{"compound": "ordered Hg₀.₅Zn₀.₅S", "space_group": "P3m1", "system": "-0.8% uniaxial strain parallel to [0001]", "method": "PW91", "average volume per atom [Å³/atom]": 23.0}
{"compound": "titanium orthosilicate", "space_group": "Cmmm", "method": "PBEsol", "electron effective mass m* [mₑ]": 0.82}
{"compound": "NiPtRh₆", "space_group": "P6̄m2", "method": "PBEsol", "D_calc [g/cm3]": 13.44, "average distance from each atom to its closest neighbor [Å]": 2.658, "unit-cell parameter a [Å]": 5.350, "unit-cell edge length c [Å]": 4.343, "mean bond length between the Rh site and its 12 nearest neighbours [Å]": 2.670}
{"compound": "Co2PtPd", "space_group": "Cmmm", "method": "EAM (force field)", "average volume per atom [Å³/atom]": 13.0}